Calculated properties

At the PBEsol level, perovskite BaTiO3 with 1 Nd for Ba and 1 Al for Ti in 8 formula units (one quasi-random cell, stress-free) (remark: not checked against measurements) shows an energy measured from the phase-separated perovskites 0.875 BaTiO3 + 0.125 NdAlO3 of 104.8 meV per formula unit.